Mg4Ga2Sn3 [P-1, #2] by r²SCAN → Mg–Sn nearest-neighbor distance 2.90 Å, Mg–Ga nearest-neighbor distance 3.00 Å
NaAlGe [P4/nmm] by r²SCAN → Al–Ge nearest-neighbor distance 2.60 Å, Na–Ge nearest-neighbor distance 3.13 Å
In3Se2S2 [C2/m, #12] by r2SCAN+rVV10 → In–S nearest-neighbor distance 2.57 Å, In–Se nearest-neighbor distance 2.64 Å
K2BeCl4 [P21/m, #11] by r2SCAN+rVV10 → Be–Cl nearest-neighbor distance 2.02 Å, K–Cl nearest-neighbor distance 3.03 Å